Simulation summary

With r2SCAN+rVV10 with HSE06 band edges, we obtain for Bi incorporated on the Te sublattice in zinc telluride (F-43m, #216) (using elemental reference phases for the atomic chemical potentials) (remark: not checked against measurements) a formation energy with Fermi level in mid gap of 1.71 eV and a most stable charge with Fermi level in mid gap of -1 e. With HSE06, we obtain for Ga incorporated on the Al sublattice in ordered In0.25Al0.75P (P-43m, #215) (ordered alloy, chemical potentials referenced to the elemental phases) (remark: not checked against measurements) a formation energy with Fermi level in mid gap of 0.47 eV, a most stable charge with Fermi level in mid gap of 0.00 e and a formation energy with Fermi level at valence band top (charge 0) of 0.47 eV. Calculations on O on As's site in luzonite Ga3AlAs4 (P-43m) (an ordered alloy, with the pure elements as reservoirs) with HSE06 (remark: not checked against measurements) yield a formation energy with Fermi level in mid gap of -0.67 eV, a most stable charge with Fermi level in mid gap of 1 e, a formation energy with Fermi level at valence band top (charge +1) of -1.51 eV and a formation energy with Fermi level at valence band top (charge -1) of 0.54 eV. With r2SCAN with HSE06 band edges, we obtain for Na in an interstitial position in ordered Ga0.25Al0.75P (P-43m, #215) (ordered alloy, chemical potentials referenced to the elemental phases) (remark: a lower state may be missing; not checked against measurements) a formation energy with Fermi level in mid gap of 1.05 eV and a most stable charge with Fermi level in mid gap of 1 e. Calculations on Cd on Zr's site in ZrSiO4 (I41/amd) (with the pure elements as reservoirs) with rev-vdW-DF2 with HSE06 band edges (remark: not checked against measurements) yield a formation energy with Fermi level in mid gap of 8.26 eV and a most stable charge with Fermi level in mid gap of -2 e. With r2SCAN with HSE06 band edges, we obtain for Li on Al's site in GaAl7N8 (Cm) (an ordered alloy, on the 2a site with 4 N neighbours at a mean 1.90 Å, with the pure elements as reservoirs) (remark: a lower state may be missing; not checked against measurements) a formation energy with Fermi level in mid gap of 4.11 eV and a most stable charge with Fermi level in mid gap of -2 e. Calculations on Au incorporated on the Pb sublattice in antiferroelectric lead(II) zirconate (on the 4h site with 8 O neighbours at a mean 2.73 Å, elemental reservoirs) with HSE06 (remark: not checked against measurements) yield a formation energy with Fermi level in mid gap of 2.88 eV, a most stable charge with Fermi level in mid gap of -1 e, a formation energy with Fermi level at valence band top (charge +3) of 1.34 eV, a formation energy with Fermi level at valence band top (charge +1) of 2.03 eV, a formation energy with Fermi level at valence band top (charge -1) of 4.85 eV and a formation energy with Fermi level at valence band top (charge -3) of 10.20 eV. With r2SCAN with HSE06 band edges, we obtain for I on As's site in cubic BAs (F-43m) (with the pure elements as reservoirs) (remark: not checked against measurements) a formation energy with Fermi level in mid gap of 5.76 eV and a most stable charge with Fermi level in mid gap of 1 e.